Hf7Mo [P4/mmm] / SevenNet-0 (machine-learned potential) / ΔH_f -0.03 eV/atom
CoNiMn2 [No. 187] / r²SCAN (remark: doubtful: two programs disagree under PBEsol) / ΔH_f 0.37 eV/atom
Cs3Cu2Cl3IBr [No. 119] / HSE06 / ΔH_f -1.40 eV/atom
CaMgCu2P2 [No. 164] / r²SCAN / ΔH_f -0.74 eV/atom